crystal, case, method, remark, result
CH3C(O)2CHC(CH3)O on Mo(111), -, r2SCAN+rVV10//rev-vdW-DF2, the same calculation in rev-vdW-DF2 missed its lab check, "formation energy (against CH4(g), H2O(g) and H2(g)) 1.98 eV"
α-cristobalite SiO2(101) with 4.9 single silanols per nm², "band of the symmetric Hf-O stretch of O bonded to two Hf (mixed with the skeletal bend at Hf bonded to three Cl and two O; one mode per cell) at the reacting site after the step Hf-O-H* + HfCl4 → Hf-O-HfCl3* + HCl (earlier: HfCl4 binds at O-H and loses Cl as HCl, then H2O replaces the grafted group's Cl with OH, releasing HCl (three times)), 1.6 nm² cell", PBEsol, "not checked against measurements; the product may have lower forms; less sure, as it couples to atoms that were held; rough, from few k-points", "infrared intensity (per cell, summed over both in-plane directions) 21 km/mol"
ligand-exchange intermediate for TaBr5(g) + Al(CH3)2Cl(g) → TaBr4Cl(g) + Al(CH3)2Br(g), "singlet, with both the old and the new bonds", r2SCAN-D4//ωB97X-D3(BJ), not checked against measurements, enthalpy at 298 K relative to the separated reactants -86.8 kJ/mol
CH2F2 adsorbed on the hydroxylated monoclinic HfO2 (-111) surface (2.3 terminal OH/nm² and 2.3 bridging OH/nm²), "coverage 0.76 per nm², intact", rev-vdW-DF2//r2SCAN+rVV10, not checked against measurements, adsorption energy (negative if bound) -0.60 eV
fifth transition state in the aqueous cleavage of the Si-O bond of SiF3-OSi(NH2)3 (a cluster model of silicon oxynitride) by water (helped by H3PO4), "3 further explicit waters, etchant at 1 mol/L, associative path; at this point: H transfer", B3LYP-D4/C-PCM, -, Si-O distance (bond to the leaving group) 1.930 Å; magnitude of the imaginary frequency 471 cm-1
"Cu(111)/Al4Ca(100) heterointerface (fcc Cu, I4/mmm Al4Ca)", "listed from the bottom up, matched at 26:3 surface cells, strained by up to 2%, each crystal's close-packed rows turned from the last one's by 8°", r²SCAN, an idealized interface, interlayer spacing (between the lower Cu and the upper Al4Ca) 2.13 Å; shortest Cu-Al distance (between the lower Cu and the upper Al4Ca) 2.39 Å; shortest Cu-Ca distance (between the lower Cu and the upper Al4Ca) 2.79 Å
β-ZrF4 (-111) facet, "reaction Zr* + 4 F* + 4 Sn(acac)2(g) → Zr vacancy + Zr(acac)4(g) + 4 SnF(acac)(g) at a top Zr atom (originally bonded to 6 F), 1.80 nm² cell", HSE06-D3(BJ)//r2SCAN+rVV10, r2SCAN+rVV10 missed its lab check on which materials etch, overall reaction energy per atom removed 1.67 eV
"GaCl2(H2O)-NH2 + H2O2 reaction in water (Ga–N bond oxidation, cluster model of GaN)", "3 further explicit waters, etchant at 1 mol/L, multistep oxidation", PBE0-D3(BJ)/SMD//B3LYP-D4, "this method missed its lab check; the metal has fewer neighbors than in many solids, so may react far more easily than its film; the metal may hold too few waters; ωB97M-V's barriers on metals are below measured ones", "Gibbs energy barrier at 25 °C (largest rise from the reactants or any minimum reached first) 158.3 kJ/mol; log10 of the Eyring rate per bond in s⁻¹ (25 °C, 1 mol/L of etchant) -14.9"